Relaxed structures from a DFT study of SiH4 adsorbed on Si-terminated C54-TiSi2(111) precovered with 3.9 (Cp) per nm²

They can include metastable forms and reference structures, such as a clean host or a free molecule. Learned potentials proposed many of the starting structures, and made any amorphous part.

A slab (C35H39Si65Ti32), relaxed in rev-vdW-DF2 with the first 40 atoms held:
171
Lattice="13.9682 0 0 -5.9337 13.0041 0 0 0 25" pbc="T T F"
Si 10.981 0.555 6
Si 1.509 2.181 6
Si 6.006 3.806 6
Si 10.502 5.432 6
Si 1.03 7.057 6
Si 5.526 8.683 6
Si -3.946 10.308 6
Si 0.551 11.934 6
Si 8.08 1.548 6.934
Si -1.392 3.174 6.934
Si 3.104 4.799 6.934
Si 7.601 6.425 6.934
Si -1.871 8.05 6.934
Si 2.625 9.676 6.934
Si 7.122 11.301 6.934
Si -2.35 12.927 6.934
Ti 13.449 0.798 7.256
Ti 3.977 2.423 7.256
Ti 8.473 4.049 7.256
Ti -0.999 5.674 7.256
Ti 3.498 7.3 7.256
Ti 7.994 8.925 7.256
Ti -1.478 10.551 7.256
Ti 3.019 12.176 7.256
Ti 6.051 0.165 8.19
Ti 10.548 1.791 8.19
Ti 1.076 3.416 8.19
Ti 5.572 5.042 8.19
Ti 10.068 6.667 8.19
Ti 0.597 8.293 8.19
Ti 5.093 9.918 8.19
Ti -4.379 11.544 8.19
Si 1.948 1.04 8.512
Si 6.445 2.666 8.512
Si 10.941 4.291 8.512
Si 1.469 5.917 8.512
Si 5.965 7.542 8.512
Si -3.506 9.168 8.512
Si 0.99 10.793 8.512
Si 5.486 12.419 8.512
Si -1.462 6.957 9.44
Si 7.512 10.224 9.446
Si -1.937 11.841 9.444
Si 8.494 0.456 9.457
Si 12.996 2.088 9.459
Si 3.539 3.697 9.457
Si 8.012 5.344 9.456
Si 3.025 8.588 9.454
Si 4.351 1.29 9.714
Si 8.851 2.911 9.734
Si -0.635 4.551 9.726
Si 3.865 6.157 9.719
Si -1.114 9.408 9.711
Si 3.387 11.054 9.749
Si 8.359 7.807 9.766
Si 7.885 12.685 9.759
Si 1.446 2.291 10.529
Si 0.481 12.06 10.541
Si 10.953 0.684 10.592
Si 5.942 3.916 10.582
Si 10.423 5.536 10.583
Si 0.934 7.163 10.569
Si 5.472 8.789 10.567
Si -3.994 10.431 10.551
Ti -3.131 8.017 11.129
Ti -3.6 12.91 11.133
Ti 6.84 1.525 11.185
Ti 11.329 3.163 11.153
Ti 1.865 4.791 11.168
Ti 6.357 6.394 11.177
Ti 1.359 9.651 11.161
Ti 5.871 11.274 11.19
Ti 3.968 2.505 11.877
Ti 8.388 4.096 11.9
Ti -1.145 5.774 11.894
Ti 3.36 7.322 11.882
Ti -1.548 10.625 11.89
Ti 13.389 0.898 12.004
Ti 2.949 12.204 12.016
Ti 7.92 8.967 12.057
Si 4.788 0.141 12.21
Si 9.366 1.73 12.242
Si -0.228 3.459 12.193
Si 8.839 6.574 12.232
Si -0.657 8.233 12.209
Si 3.837 9.812 12.199
Si 8.349 11.528 12.211
Si 4.354 4.979 12.252
Si 1.684 2.173 12.863
Si -3.811 10.015 12.921
Si 11.127 0.133 13.05
Si 5.541 8.264 12.994
Si 0.597 11.615 12.954
Si 6.145 3.51 13.137
Si 1.115 6.802 13.093
Si 10.623 5.186 13.17
H -1.409 10.54 13.897
C -2.46 10.374 14.328
H 12.717 2.141 14.45
H 7.511 9.938 14.476
H 8.409 0.26 14.591
C 12.765 1.075 14.663
C 7.251 8.909 14.717
C 2.213 12.215 14.714
H 0.969 0.669 14.822
H 4.144 11.146 14.828
C -0.057 0.331 14.944
H 10.404 2.589 14.895
H -2.184 8.175 14.86
C 3.067 11.127 14.933
H -2.918 12.524 14.891
H 9.059 4.876 14.964
H -0.735 5.166 15.009
H 9.2 7.927 15.004
C 5.875 8.456 14.994
C 0.84 11.745 14.967
C 11.589 0.257 15.056
H 3.797 2.591 15.098
C 5.936 3.381 15.12
C 10.148 4.813 15.094
C 1.018 6.603 15.098
C 8.117 7.879 15.08
C 0.319 5.32 15.233
C -2.455 9.173 15.204
C -2.845 11.488 15.22
H 5.736 4.454 15.292
H 5.091 9.151 15.304
H 0.042 12.418 15.289
H 0.496 7.526 15.385
C 2.292 10.012 15.366
C 0.962 10.382 15.424
H 10.706 0.715 15.514
C 4.815 2.476 15.469
C 10.665 3.483 15.454
C 2.373 6.348 15.607
C 7.35 6.81 15.634
C 6.014 7.154 15.607
H 2.686 9.026 15.595
C 7.593 12.11 15.572
C 1.215 4.377 15.682
H 3.157 7.096 15.683
H 0.119 9.758 15.72
C 6.221 12.068 15.661
H 0.998 3.32 15.835
C 7.09 2.838 15.872
H 8.089 3.268 15.886
C 2.483 5.018 15.923
H 8.289 11.354 15.931
H 7.75 5.884 16.041
H 5.188 6.547 15.972
C 10.717 5.716 16.119
H 5.646 11.279 16.14
H 10.51 6.779 16.196
C 5.281 1.498 16.302
H 3.376 4.518 16.296
C 11.498 3.6 16.532
C -2.833 9.557 16.462
C -3.068 10.984 16.473
C 6.69 1.725 16.554
H 4.692 0.68 16.72
C 11.52 4.986 16.95
H 2.145 1.366 16.988
H 12.062 2.794 17.003
H 7.322 1.102 17.187
H -2.948 8.9 17.325
H -3.383 11.556 17.345
H -1.863 5.376 17.782
H 0.029 1.74 18.122
Si 1.497 1.577 18.313
H 2.068 2.791 18.958
H 1.753 0.383 19.169

A slab (C35H39Si65Ti32), relaxed in rev-vdW-DF2 with the first 40 atoms held:
171
Lattice="13.9682 0 0 -5.9337 13.0041 0 0 0 25" pbc="T T F"
Si 10.981 0.555 6
Si 1.509 2.181 6
Si 6.006 3.806 6
Si 10.502 5.432 6
Si 1.03 7.057 6
Si 5.526 8.683 6
Si -3.946 10.308 6
Si 0.551 11.934 6
Si 8.08 1.548 6.934
Si -1.392 3.174 6.934
Si 3.104 4.799 6.934
Si 7.601 6.425 6.934
Si -1.871 8.05 6.934
Si 2.625 9.676 6.934
Si 7.122 11.301 6.934
Si -2.35 12.927 6.934
Ti 13.449 0.798 7.256
Ti 3.977 2.423 7.256
Ti 8.473 4.049 7.256
Ti -0.999 5.674 7.256
Ti 3.498 7.3 7.256
Ti 7.994 8.925 7.256
Ti -1.478 10.551 7.256
Ti 3.019 12.176 7.256
Ti 6.051 0.165 8.19
Ti 10.548 1.791 8.19
Ti 1.076 3.416 8.19
Ti 5.572 5.042 8.19
Ti 10.068 6.667 8.19
Ti 0.597 8.293 8.19
Ti 5.093 9.918 8.19
Ti -4.379 11.544 8.19
Si 1.948 1.04 8.512
Si 6.445 2.666 8.512
Si 10.941 4.291 8.512
Si 1.469 5.917 8.512
Si 5.965 7.542 8.512
Si -3.506 9.168 8.512
Si 0.99 10.793 8.512
Si 5.486 12.419 8.512
Si -1.457 6.95 9.447
Si 7.512 10.22 9.449
Si -1.935 11.834 9.444
Si 8.493 0.458 9.455
Si 12.993 2.086 9.456
Si 3.543 3.694 9.452
Si 8.011 5.344 9.459
Si 3.025 8.583 9.452
Si 4.348 1.287 9.713
Si 8.85 2.911 9.733
Si -0.628 4.547 9.729
Si 3.858 6.16 9.722
Si -1.111 9.397 9.718
Si 3.384 11.055 9.739
Si 8.363 7.805 9.769
Si 7.881 12.68 9.753
Si 1.438 2.284 10.527
Si -3.989 10.423 10.55
Si 0.476 12.071 10.532
Si 10.948 0.681 10.589
Si 5.937 3.917 10.579
Si 10.423 5.536 10.583
Si 0.936 7.162 10.615
Si 5.469 8.783 10.565
Ti 1.859 4.769 11.124
Ti -3.117 8.015 11.147
Ti 1.347 9.674 11.12
Ti -3.603 12.904 11.127
Ti 6.837 1.53 11.188
Ti 11.331 3.16 11.151
Ti 6.351 6.393 11.186
Ti 5.868 11.267 11.187
Ti 3.963 2.504 11.876
Ti 8.393 4.096 11.899
Ti -1.141 5.769 11.892
Ti 3.326 7.324 11.899
Ti -1.532 10.612 11.89
Ti 13.379 0.888 11.999
Ti 2.95 12.209 12.01
Ti 7.921 8.966 12.055
Si 4.783 0.14 12.207
Si 9.363 1.733 12.239
Si -0.223 3.457 12.208
Si 4.335 4.986 12.242
Si 8.835 6.574 12.235
Si 3.818 9.813 12.175
Si 8.347 11.524 12.21
Si -0.595 8.21 12.273
Si 1.679 2.126 12.854
Si -3.806 10.025 12.919
Si 0.603 11.627 12.943
Si 11.122 0.129 13.041
Si 5.527 8.285 12.991
Si 6.134 3.539 13.124
Si 10.624 5.191 13.171
Si 1.139 6.676 13.203
H -1.41 10.578 13.903
C -2.467 10.435 14.321
H 12.744 2.101 14.39
H 7.664 9.874 14.511
H 8.468 0.234 14.599
C 12.761 1.036 14.617
C 7.319 8.868 14.746
H 4.18 11.097 14.743
C 2.261 12.188 14.686
H 0.953 0.576 14.8
H 2.189 4.105 14.765
H -0.213 5.332 14.823
H -2.905 12.6 14.841
C -0.081 0.269 14.929
H 10.354 2.651 14.915
H -2.227 8.248 14.882
C 3.104 11.081 14.854
C 0.886 11.727 14.95
C 11.563 0.268 15.044
C 0.748 5.842 14.992
C 5.909 8.517 14.973
C 5.954 3.456 15.113
C 10.253 4.89 15.133
H 9.166 5.037 15.113
H 9.179 7.737 15.083
C 8.094 7.777 15.131
H 3.795 2.738 15.169
C -2.504 9.249 15.212
C -2.861 11.567 15.185
H 5.783 4.534 15.274
C 1.912 4.999 15.32
H 5.169 9.264 15.269
C 2.324 9.957 15.258
H 0.101 12.399 15.305
C 10.739 3.531 15.422
H 2.694 8.947 15.422
C 1.001 10.348 15.356
H 10.693 0.768 15.482
C 4.823 2.58 15.486
C 7.231 6.761 15.645
C 5.923 7.203 15.574
H 0.155 9.72 15.627
C 7.533 12.087 15.603
C 6.159 12.089 15.695
C 7.119 2.873 15.814
H 8.128 3.277 15.797
H 5.027 6.663 15.878
H 7.551 5.802 16.046
C 11.02 5.758 16.047
C 0.76 6.906 16.013
H 8.205 11.33 16
H -0.009 7.67 16.106
H -3.094 6.828 16.153
H 5.561 11.344 16.214
C 5.29 1.569 16.279
C 11.744 3.607 16.348
C 2.58 5.561 16.375
C -3.13 11.084 16.437
C 6.713 1.753 16.484
H 1.957 1.956 16.503
C -2.917 9.653 16.453
H 4.695 0.759 16.702
H 12.332 2.775 16.734
C -2.056 4.988 16.741
H 3.492 5.174 16.831
C 1.865 6.744 16.806
H 7.35 1.099 17.079
H -3.071 9.01 17.32
H -3.465 11.675 17.29
H -1.322 5.347 17.462
H 2.162 7.391 17.632
Si 1.664 2.21 17.94
H 0.413 3.008 18.065
H 1.477 0.895 18.625
H 2.8 2.937 18.569

A slab (C35H39Si65Ti32), relaxed in rev-vdW-DF2 with the first 40 atoms held:
171
Lattice="13.9682 0 0 -5.9337 13.0041 0 0 0 25" pbc="T T F"
Si 10.981 0.555 6
Si 1.509 2.181 6
Si 6.006 3.806 6
Si 10.502 5.432 6
Si 1.03 7.057 6
Si 5.526 8.683 6
Si -3.946 10.308 6
Si 0.551 11.934 6
Si 8.08 1.548 6.934
Si -1.392 3.174 6.934
Si 3.104 4.799 6.934
Si 7.601 6.425 6.934
Si -1.871 8.05 6.934
Si 2.625 9.676 6.934
Si 7.122 11.301 6.934
Si -2.35 12.927 6.934
Ti 13.449 0.798 7.256
Ti 3.977 2.423 7.256
Ti 8.473 4.049 7.256
Ti -0.999 5.674 7.256
Ti 3.498 7.3 7.256
Ti 7.994 8.925 7.256
Ti -1.478 10.551 7.256
Ti 3.019 12.176 7.256
Ti 6.051 0.165 8.19
Ti 10.548 1.791 8.19
Ti 1.076 3.416 8.19
Ti 5.572 5.042 8.19
Ti 10.068 6.667 8.19
Ti 0.597 8.293 8.19
Ti 5.093 9.918 8.19
Ti -4.379 11.544 8.19
Si 1.948 1.04 8.512
Si 6.445 2.666 8.512
Si 10.941 4.291 8.512
Si 1.469 5.917 8.512
Si 5.965 7.542 8.512
Si -3.506 9.168 8.512
Si 0.99 10.793 8.512
Si 5.486 12.419 8.512
Si 8.493 0.478 9.448
Si 12.983 2.089 9.432
Si 3.509 3.71 9.441
Si 8.006 5.346 9.449
Si 3.049 8.59 9.434
Si -1.933 11.863 9.436
Si -1.471 6.983 9.487
Si 7.53 10.226 9.46
Si 4.355 1.297 9.714
Si -0.636 4.538 9.709
Si 3.876 6.174 9.742
Si -1.103 9.436 9.717
Si 3.39 11.04 9.71
Si 7.868 12.704 9.736
Si 8.84 2.938 9.772
Si 8.358 7.81 9.778
Si 1.055 7.169 10.524
Si -4.032 10.385 10.499
Si 10.897 0.683 10.578
Si 1.41 2.282 10.555
Si 5.965 3.904 10.58
Si 10.467 5.603 10.574
Si 5.5 8.816 10.591
Si 0.485 12.036 10.57
Ti 11.312 3.162 11.105
Ti 1.854 4.755 11.141
Ti 5.817 11.301 11.105
Ti 6.837 1.502 11.192
Ti 6.346 6.4 11.171
Ti 1.423 9.668 11.164
Ti -3.619 12.906 11.178
Ti -3.067 8.081 11.433
Ti 13.259 0.928 11.94
Ti 3.822 2.458 11.866
Ti -1.061 5.727 11.893
Ti 2.944 12.231 11.862
Ti 3.416 7.31 12.008
Ti 7.901 9.044 12.027
Ti -1.456 10.599 11.958
Ti 8.387 4.093 12.068
Si -0.489 8.205 12.075
Si 4.803 0.138 12.209
Si 9.328 1.703 12.238
Si -0.176 3.371 12.178
Si 4.337 4.925 12.183
Si 8.799 6.642 12.217
Si 3.905 9.844 12.227
Si 8.141 11.626 12.175
Si -3.861 10.594 12.798
Si 10.63 5.051 12.937
Si 6.005 3.338 13.012
Si 1.102 6.595 12.982
Si 5.643 8.201 13.035
Si 1.584 1.93 13.067
Si 0.669 11.696 13.108
Si 11.045 0.225 13.172
H -3.061 7.876 13.36
H -1.12 10.413 13.749
Si -2.084 9.041 13.926
H -1.125 5.762 14.055
H 7.886 5.154 14.418
H 6.935 10.285 14.419
C -2.082 5.295 14.465
H -1.354 3.139 14.62
H -1.045 8.183 14.595
H 3.043 8.195 14.585
C 7.075 9.226 14.621
C 7.689 4.123 14.706
C 2.763 7.154 14.735
H 4.682 6.073 14.804
H 9.27 9.031 14.784
H 3.423 12.866 14.835
C 3.607 6.057 14.93
C 8.289 8.583 14.889
H 4.665 10.538 14.878
C 6.341 3.596 14.996
C 1.388 6.7 14.993
C 4.501 12.77 15.041
H 13.154 1.002 15.071
C 1.366 1.643 15.063
C 8.615 3.176 15.141
H 9.696 3.28 15.083
C -1.782 3.998 15.132
C 5.985 8.317 15.054
H -2.91 9.468 15.117
C 0.874 11.736 15.096
C 0.232 0.722 15.177
H 1.511 12.626 15.199
H 5.521 4.254 15.291
H 0.603 7.377 15.341
H 2.451 10.108 15.29
C 2.537 0.858 15.447
H 1.255 2.676 15.409
C 2.827 4.942 15.353
C 1.5 5.328 15.427
H 3.549 1.258 15.482
H -2.995 7.151 15.45
C 8.019 7.337 15.532
H 5.059 8.694 15.494
C 4.9 11.419 15.466
C -5.218 12.48 15.514
H 3.214 3.944 15.556
C -2.652 6.128 15.559
C 1.467 10.466 15.579
C 6.554 2.344 15.684
H 0.648 4.716 15.72
C 6.656 7.184 15.656
H 8.152 11.584 15.665
C -3.793 12.56 15.667
H -1.107 12.656 15.695
C 7.91 2.095 15.753
C -0.408 11.836 15.818
H 8.772 6.633 15.879
H -3.145 11.72 15.911
C 10.911 0.643 16.136
H 5.766 1.709 16.084
H 8.376 1.238 16.233
H 10.774 1.719 16.164
H 6.159 6.356 16.153
C 11.833 4.083 16.449
C 0.599 9.879 16.454
C -0.567 10.729 16.602
C 5.575 11.495 16.65
C 11.284 5.394 16.709
H 0.755 8.939 16.983
C 5.617 12.882 17.067
H 11.943 3.293 17.191
H -1.424 10.508 17.238
H 6.015 10.66 17.196
H 10.898 5.734 17.669
H 12.04 0.242 17.97

A slab (C35H39Si65Ti32), relaxed in rev-vdW-DF2 with the first 40 atoms held:
171
Lattice="13.9682 0 0 -5.9337 13.0041 0 0 0 25" pbc="T T F"
Si 10.981 0.555 6
Si 1.509 2.181 6
Si 6.006 3.806 6
Si 10.502 5.432 6
Si 1.03 7.057 6
Si 5.526 8.683 6
Si -3.946 10.308 6
Si 0.551 11.934 6
Si 8.08 1.548 6.934
Si -1.392 3.174 6.934
Si 3.104 4.799 6.934
Si 7.601 6.425 6.934
Si -1.871 8.05 6.934
Si 2.625 9.676 6.934
Si 7.122 11.301 6.934
Si -2.35 12.927 6.934
Ti 13.449 0.798 7.256
Ti 3.977 2.423 7.256
Ti 8.473 4.049 7.256
Ti -0.999 5.674 7.256
Ti 3.498 7.3 7.256
Ti 7.994 8.925 7.256
Ti -1.478 10.551 7.256
Ti 3.019 12.176 7.256
Ti 6.051 0.165 8.19
Ti 10.548 1.791 8.19
Ti 1.076 3.416 8.19
Ti 5.572 5.042 8.19
Ti 10.068 6.667 8.19
Ti 0.597 8.293 8.19
Ti 5.093 9.918 8.19
Ti -4.379 11.544 8.19
Si 1.948 1.04 8.512
Si 6.445 2.666 8.512
Si 10.941 4.291 8.512
Si 1.469 5.917 8.512
Si 5.965 7.542 8.512
Si -3.506 9.168 8.512
Si 0.99 10.793 8.512
Si 5.486 12.419 8.512
Si -1.457 6.95 9.446
Si 7.512 10.22 9.448
Si -1.935 11.834 9.444
Si 8.493 0.458 9.455
Si 12.993 2.086 9.457
Si 3.543 3.694 9.452
Si 8.011 5.344 9.459
Si 3.025 8.583 9.452
Si 4.349 1.288 9.713
Si 8.85 2.911 9.733
Si -0.628 4.547 9.729
Si 3.859 6.16 9.722
Si -1.111 9.397 9.718
Si 3.384 11.055 9.739
Si 8.362 7.806 9.769
Si 7.881 12.681 9.754
Si 1.439 2.284 10.528
Si -3.989 10.424 10.55
Si 0.475 12.071 10.532
Si 10.949 0.682 10.589
Si 5.937 3.917 10.579
Si 10.423 5.536 10.583
Si 0.936 7.162 10.615
Si 5.469 8.784 10.565
Ti 1.859 4.769 11.125
Ti -3.117 8.015 11.146
Ti 1.347 9.673 11.12
Ti -3.603 12.904 11.127
Ti 6.837 1.53 11.188
Ti 11.331 3.161 11.151
Ti 6.351 6.394 11.185
Ti 5.868 11.268 11.187
Ti 3.963 2.504 11.877
Ti 8.393 4.097 11.899
Ti -1.142 5.769 11.892
Ti 3.326 7.324 11.899
Ti -1.532 10.612 11.891
Ti 13.38 0.888 12.001
Ti 2.95 12.209 12.01
Ti 7.92 8.967 12.055
Si 4.784 0.14 12.207
Si 9.364 1.733 12.239
Si -0.223 3.458 12.208
Si 4.336 4.985 12.243
Si 8.834 6.575 12.233
Si 3.819 9.813 12.174
Si 8.347 11.524 12.209
Si -0.596 8.211 12.272
Si 1.68 2.129 12.856
Si -3.807 10.025 12.918
Si 0.603 11.627 12.943
Si 11.123 0.129 13.041
Si 5.525 8.284 12.991
Si 6.136 3.536 13.124
Si 10.624 5.195 13.17
Si 1.138 6.679 13.201
H -1.41 10.574 13.903
C -2.467 10.432 14.321
H 12.752 2.097 14.392
H 7.644 9.883 14.504
H 8.471 0.233 14.599
C 12.765 1.033 14.619
C 7.308 8.875 14.739
H 4.18 11.093 14.741
C 2.262 12.187 14.685
H 0.956 0.566 14.8
H 2.197 4.12 14.777
H -0.213 5.329 14.816
H -2.903 12.597 14.841
C -0.079 0.263 14.931
H 10.403 2.65 14.902
H -2.231 8.244 14.883
C 3.104 11.079 14.853
C 0.887 11.728 14.949
C 11.565 0.268 15.045
C 0.743 5.847 14.99
C 5.901 8.513 14.974
C 5.958 3.45 15.114
C 10.246 4.884 15.129
H 9.157 5.005 15.103
C 8.092 7.787 15.117
H 9.177 7.756 15.063
H 3.795 2.741 15.168
C -2.504 9.246 15.212
C -2.86 11.564 15.185
H 5.793 4.528 15.278
C 1.91 5.012 15.329
H 5.156 9.254 15.272
C 2.323 9.956 15.258
H 0.103 12.401 15.304
C 10.764 3.537 15.415
H 2.692 8.945 15.421
C 1.001 10.349 15.355
H 10.696 0.769 15.484
C 4.823 2.579 15.486
C 7.239 6.766 15.635
C 5.928 7.198 15.572
H 0.155 9.722 15.627
C 7.532 12.082 15.605
C 6.159 12.087 15.696
C 7.12 2.86 15.815
H 8.132 3.258 15.798
H 5.038 6.651 15.88
H 7.568 5.808 16.032
C 10.989 5.766 16.048
C 0.739 6.912 16.01
H 8.203 11.323 16.002
H -0.036 7.671 16.096
H 10.815 6.832 16.159
H 5.558 11.343 16.214
C 5.284 1.565 16.279
C 11.766 3.633 16.343
C 2.564 5.579 16.39
C -3.128 11.081 16.438
C 6.708 1.742 16.485
H 1.919 2 16.491
C -2.917 9.651 16.454
H 4.685 0.757 16.7
H 12.373 2.813 16.727
C -2.07 5.016 16.742
C 1.837 6.757 16.813
H 3.474 5.199 16.854
H 7.341 1.084 17.08
H -3.071 9.007 17.32
H -3.46 11.673 17.291
H -1.347 5.39 17.466
H 2.12 7.407 17.642
Si 1.694 2.212 17.947
H 0.416 2.947 18.155
H 2.827 2.977 18.533
H 1.602 0.877 18.611

A slab (C35H39Si65Ti32), relaxed in rev-vdW-DF2 with the first 40 atoms held:
171
Lattice="13.9682 0 0 -5.9337 13.0041 0 0 0 25" pbc="T T F"
Si 10.981 0.555 6
Si 1.509 2.181 6
Si 6.006 3.806 6
Si 10.502 5.432 6
Si 1.03 7.057 6
Si 5.526 8.683 6
Si -3.946 10.308 6
Si 0.551 11.934 6
Si 8.08 1.548 6.934
Si -1.392 3.174 6.934
Si 3.104 4.799 6.934
Si 7.601 6.425 6.934
Si -1.871 8.05 6.934
Si 2.625 9.676 6.934
Si 7.122 11.301 6.934
Si -2.35 12.927 6.934
Ti 13.449 0.798 7.256
Ti 3.977 2.423 7.256
Ti 8.473 4.049 7.256
Ti -0.999 5.674 7.256
Ti 3.498 7.3 7.256
Ti 7.994 8.925 7.256
Ti -1.478 10.551 7.256
Ti 3.019 12.176 7.256
Ti 6.051 0.165 8.19
Ti 10.548 1.791 8.19
Ti 1.076 3.416 8.19
Ti 5.572 5.042 8.19
Ti 10.068 6.667 8.19
Ti 0.597 8.293 8.19
Ti 5.093 9.918 8.19
Ti -4.379 11.544 8.19
Si 1.948 1.04 8.512
Si 6.445 2.666 8.512
Si 10.941 4.291 8.512
Si 1.469 5.917 8.512
Si 5.965 7.542 8.512
Si -3.506 9.168 8.512
Si 0.99 10.793 8.512
Si 5.486 12.419 8.512
Si 12.998 2.091 9.448
Si 3.532 3.695 9.448
Si 7.993 5.319 9.447
Si -1.474 6.971 9.442
Si 3.047 8.575 9.442
Si -1.94 11.852 9.428
Si 8.508 0.456 9.46
Si 7.528 10.21 9.462
Si 4.359 1.295 9.744
Si 8.841 2.912 9.718
Si -0.638 4.546 9.724
Si 3.87 6.152 9.733
Si 8.345 7.782 9.718
Si -1.12 9.444 9.742
Si 3.388 11.034 9.729
Si 7.878 12.682 9.753
Si 0.986 7.158 10.539
Si -4.006 10.422 10.503
Si 10.923 0.655 10.613
Si 1.464 2.278 10.581
Si 5.906 3.921 10.596
Si 10.44 5.548 10.563
Si 5.427 8.787 10.572
Si 0.527 12.074 10.573
Ti 11.315 3.149 11.103
Ti 1.859 4.766 11.103
Ti 6.335 6.407 11.148
Ti -3.163 8.028 11.103
Ti 1.377 9.637 11.123
Ti -3.599 12.888 11.145
Ti 6.832 1.556 11.167
Ti 5.838 11.257 11.164
Ti 3.888 2.487 11.924
Ti 8.367 4.102 11.883
Ti -1.075 5.727 11.942
Ti 3.424 7.364 11.912
Ti 7.885 8.98 11.906
Ti 2.975 12.267 11.92
Ti 13.365 0.895 12.003
Si -0.178 3.395 12.148
Si -0.686 8.207 12.138
Ti -1.503 10.582 12.055
Si 4.805 0.131 12.217
Si 9.337 1.75 12.237
Si 8.786 6.616 12.211
Si 3.824 9.861 12.249
Si 8.229 11.529 12.199
Si 4.33 4.985 12.285
Si -3.902 10.138 12.826
Si 10.539 5.043 12.911
Si 1.109 6.665 12.915
Si 0.712 11.529 12.915
Si 1.643 1.916 13.047
Si 6.129 3.572 13.142
Si 5.622 8.384 13.066
Si 11.128 0.228 13.185
H -1.294 9.674 13.733
H 2.784 12.689 13.95
H 13.499 0.784 14.183
H -1.138 5.614 14.177
C -2.232 5.533 14.415
H 3.163 7.24 14.39
C 1.884 12.125 14.363
C 0.546 1.152 14.517
C 2.109 6.946 14.593
H 6.461 0.892 14.739
H -2.783 7.699 14.743
H 8.255 7.975 14.803
H -4.321 12.187 14.823
H 2.377 4.713 14.944
H 5.807 6.868 14.904
H 11.604 3.316 14.98
C 5.978 7.956 14.97
Si -1.803 10.508 14.998
H -2.019 11.975 15.035
C 6.332 3.34 15.125
C -2.89 6.668 15.07
H 1.136 8.944 15.076
H 2.96 10.254 15.072
H 4.44 11.887 15.085
C 5.054 12.804 15.117
C 6.962 0.032 15.164
C 1.406 0.181 15.203
H 7.21 2.679 15.166
H -0.051 3.237 15.209
C 11.286 4.339 15.173
C 1.859 5.63 15.217
C 1.208 7.883 15.293
C 7.365 8.375 15.289
C 2.292 11.074 15.322
C 0.526 2.335 15.402
H 4.602 1.887 15.487
H 7.398 5.302 15.535
H -3.013 9.8 15.527
H 9.382 1.356 15.624
H 7.021 11.77 15.578
C 5.062 2.851 15.703
C 6.524 4.679 15.717
C 6.316 12.553 15.848
C 10.347 0.915 15.871
C 5.141 8.682 15.939
H -0.661 10.17 15.898
H 4.063 8.565 16.038
C 10.396 4.761 16.137
C 10.276 6.191 16.079
C 0.865 5.787 16.154
C 0.465 7.169 16.2
C 1.909 0.766 16.339
C 7.32 9.304 16.293
C 0.937 12.55 16.436
C 1.36 2.09 16.465
C 4.537 3.841 16.488
C 5.443 4.968 16.506
C 1.729 11.345 16.537
H 9.621 6.792 16.709
C 5.944 9.488 16.701
H 8.176 9.825 16.724
H 9.85 4.112 16.82
H 0.422 4.994 16.756
H -0.33 7.571 16.827
C 12.337 0.411 16.9
C 11.163 1.264 16.905
H 2.625 0.316 17.026
H 3.586 3.805 17.013
H 5.28 5.893 17.059
H 0.348 12.99 17.241
H 1.579 2.785 17.274
H 1.84 10.739 17.437
H 5.611 10.167 17.485
H 13.153 0.465 17.617
H 10.976 2.055 17.632
